[r2SCAN] monoclinic Ga2S3, +2.25% shear strain between [001] and [010]: mean electron effective mass = 0.28 m_e
[EAM (force field)] Ni3Pd3Fe2 in Pmmm: bulk modulus = 153 GPa
[PET-OMAD-S (machine-learned potential)] Ir6TaNb in P-6m2 (remark: without LO-TO splitting): highest zone-center phonon frequency = 217 cm-1
[GLLB-SC] NaNCO in Cmcm, at 8 GPa: mean electron effective mass = 1.45 m_e
[LDA] CuCa3N2O in P4/mmm, +1% uniaxial strain along [001]: volume = 14.2 Å³/atom
[HSE06] Zn3Cd3Se5Te in P3m1: theoretical smallest direct gap = 1.382 eV, median energy of the optical transitions = 5.827 eV
[PBEsol] Ni2Si in Fm-3m, on the lattice of Pd2Si: density of states within about 0.2 eV of the Fermi level = 0.836 states/eV per atom, mean Fermi velocity = 3.946 10⁵ m/s, largest spin moment on one atom = 0.000 μB
[HSE06] HgMg2S2Te in Cmc2_1: formation energy = -1.00 eV/atom